Simulation summary

When BaCaCu8P4 [C2/m] (-0.75% biaxial strain in the (100) plane) is calculated with r2SCAN, the average volume per atom is 16.2 Å³/atom.
We ran vdW-DF2 on Ni$_4$PdTi [F$\bar{4}$3m, cubic] (+1.2% uniaxial strain along [001]) and found that its average DOS within approximately ±0.2 eV of the Fermi level is 1.168 states/eV per atom, its elastic strain energy is 0.918 meV atom⁻¹ and its σ (uniaxial, tension positive) is 1.913 GPa.
We ran r²SCAN+rVV10 on ScGeSbSe4 [R3m] and found that its average volume per atom is 25.1 Å³/atom.
We ran r²SCAN0 on C7H4BrNS [P2_1, no. 4] (at a pressure of 1.5 GPa) and found that its calculated energy band gap is 4.11 eV.
When barium metasilicate [Pm$\bar{3}$m, cubic] (on the lattice of SrSiO3) is calculated with GAM, the calculated energy band gap is 2.38 eV.
When Cu$_2$MgF$_{12}$ [P$\bar{4}$m2, tetragonal] (at 0.5 GPa) is calculated with r²SCAN+D3(BJ), the length of lattice vector a is 5.565 Å, the lattice parameter c is 6.037 Å, the ρ$_{calc}$ is 3.369 g cm⁻³, the average nearest-neighbour interatomic distance is 1.807 Å, the distance from copper to the closest atom in its first coordination shell is 1.739 Å and the longest Cu bond length in the first coordination shell is 1.790 Å.
We ran GAM on Ni$_3$Pt$_4$Mo [I4/mmm, tetragonal] (at 6 GPa) and found that its average DOS within approximately ±0.2 eV of the Fermi level is 1.319 states/eV per atom.
When In$_2$AgLiSe$_4$ [Ama2, orthorhombic] is calculated with r2SCAN, the heat of formation is -0.74 eV per atom.
When a 2D form of PbSnSe$_2$ (on the lattice of SnHgSe2) is calculated with HSE06@PBE (remark: doubtful), the VBM depth below vacuum is 5.75 eV.
When Zn$_6$BeS$_7$ [R3m, rhombohedral] is calculated with HSE06, the calculated E$_g$^dir is 3.614 eV and the median photon energy hν for optical transitions is 7.670 eV.
We ran PBEsol on Al$_4$PdSc$_5$ [P4/mmm, tetragonal] and found that its heat of formation is -0.56 eV per atom.
When a 2D form of SnSeTe is calculated with r²SCAN+rVV10, the average nearest-neighbour interatomic distance is 2.812 Å, the out-of-plane distance between the outermost atoms is 10.07 Å, the length of lattice vector a is 3.963 Å and the Sn-site bond length averaged over the 6 nearest neighbours is 2.837 Å.